Simulation summary

DFT (r2SCAN) gives tetragonal Sc2ZrInO (scandium zirconium indium oxide) (space group #123) an electric field gradient (EFG) Vzz at oxygen nuclei of 1.98 ×10²¹ V/m², an O quadrupolar asymmetry parameter ηQ of 0.00, a size of the O NMR quadrupolar coupling CQ of 1.23 MHz and a highest O NQR frequency of 0.368 MHz.
DFT (r2SCAN) predicts that tetragonal intermetallic MgNbPd2 (space group #123) has an imaginary part of the interband dielectric function at 0.5 eV of 58, an imaginary part of the interband dielectric function at 0.75 eV of 50, an imaginary part of the interband dielectric function at 1 eV of 45, an imaginary part of the interband dielectric function at 1.25 eV of 39, an imaginary part of the interband dielectric function at 1.5 eV of 28 and an imaginary part of the interband dielectric function at 2 eV of 18.
r2SCAN+rVV10 shifted to the HSE06 gap gives monoclinic LiBiI4 (lithium bismuth iodide) (space group #10) a static refractive index n(0) of 2.47, a high-frequency dielectric constant ε∞ of 6.10, a refractive index at 589 nm of 2.71, a zero-frequency electronic birefringence Δn(0) of 0.092, a Δn at 589 nm of 0.138 and a direct absorption edge (α = 1 μm⁻¹) of 2.77 eV.
r2SCAN+U gives vanadomalayaite (VCaSiO5) a net magnetic moment μ of 0.00 μB/atom.